Computed values

DFT (r2SCAN) run on LiAg₂Sb (Cmcm) finished: total magnetic moment per atom = 0.00 μB per atom
hybrid DFT (HSE06) run on SrZn₂Sb₂ (P-3m1) finished: total magnetic moment per atom = 0.00 μB per atom
hybrid DFT (HSE06) run on NaIn₂AlF₆ (Fm-3m) finished: total magnetic moment per atom = 0.00 μB per atom
DFT (PBEsol) run on NaBH₃ (C2/m) finished: total magnetic moment per atom = 0.00 μB per atom
DFT (r2SCAN) run on Nb₆PbSb (Pm-3) finished: total magnetic moment per atom = 0.00 μB per atom
r2SCAN+rVV10 run on Li₄MnZr₂Br₁₂ (Cmmm) (remark: the magnetic order is undecided) finished: total magnetic moment per atom = 0.26 μB per atom
DFT (r2SCAN) run on Li₅Ba₃Zn₄ (P3m1) finished: total magnetic moment per atom = 0.01 μB per atom
DFT (r2SCAN) run on PON (Cc) finished: total magnetic moment per atom = 0.00 μB per atom
r2SCAN+rVV10 run on Zr2TiSb3 (R-3m) finished: total magnetic moment per atom = 0.00 μB per atom
hybrid DFT (HSE06) run on SrZn4O5 (Amm2) finished: total magnetic moment per atom = 0.00 μB per atom
DFT (r2SCAN) run on PrYO₂Te (P4/nmm) (remark: 4f moments left out) finished: total magnetic moment per atom = 0.00 μB per atom
DFT (PBE) run on YCBr (C2/m) finished: total magnetic moment per atom = 0.00 μB per atom
DFT (PBEsol) run on ordered Cd₀.₅Zn₀.₅ (R-3m) finished: total magnetic moment per atom = 0.00 μB per atom
DFT (r2SCAN) run on Y₃InO (Pm-3m) finished: total magnetic moment per atom = 0.00 μB per atom
r2SCAN+rVV10 run on Hg3I (Cmmm) finished: total magnetic moment per atom = 0.00 μB per atom
DFT (r2SCAN) run on RuBe₂Si (I4/mmm) finished: total magnetic moment per atom = 0.00 μB per atom
optB86b-vdW run on Rb2CuCl4 (Cmce) finished: total magnetic moment per atom = 0.00 μB per atom
DFT (r2SCAN) run on CeSi5 (Immm) finished: total magnetic moment per atom = 0.00 μB per atom
r2SCAN+rVV10 run on Li₃Pt₂Bi₂ (Pmn2₁) finished: total magnetic moment per atom = 0.00 μB per atom
r2SCAN+rVV10 run on BaRuSb₃ (I4mm) finished: total magnetic moment per atom = 0.00 μB per atom
r2SCAN+rVV10 run on LiAlSn₂Sb₄ (I-4) finished: total magnetic moment per atom = 0.00 μB per atom
DFT (r2SCAN) run on Bi₂ZnPdO₆ (P2₁/c) finished: total magnetic moment per atom = 0.00 μB per atom
r2SCAN+D4 run on Ac₂CCl₂ (R-3m) finished: total magnetic moment per atom = 0.00 μB per atom
DFT (r2SCAN) run on ZnGeS₂ (Pnma) finished: total magnetic moment per atom = 0.00 μB per atom
DFT (r2SCAN) run on AgPbSeI (P3m1) finished: total magnetic moment per atom = 0.00 μB per atom
DFT (r2SCAN) run on CaMgTi₂N₄ (R-3m) finished: total magnetic moment per atom = 0.00 μB per atom
DFT (r2SCAN) run on HfTiNBr2 (P3m1) finished: total magnetic moment per atom = 0.00 μB per atom
DFT (r2SCAN) run on orthorhombic perovskite NdInO₃ (remark: 4f moments left out) finished: total magnetic moment per atom = 0.00 μB per atom
r2SCAN+rVV10 run on CsIF2 (P4/mmm) finished: total magnetic moment per atom = 0.00 μB per atom
DFT (r2SCAN) run on LaIr₃B₂ (P6/mmm) finished: total magnetic moment per atom = 0.00 μB per atom
optB86b-vdW run on TlIn₃Br₄ (Pmmn) finished: total magnetic moment per atom = 0.00 μB per atom
DFT (r2SCAN) run on NaLaMgH6 (P3m1) finished: total magnetic moment per atom = 0.00 μB per atom